DFT results

With PBE+D3, we obtain for TaMn2 (P63/mmc) (remark: in its own antiferromagnetic order) a net magnetic moment μ of 0.0 Bohr magnetons per atom.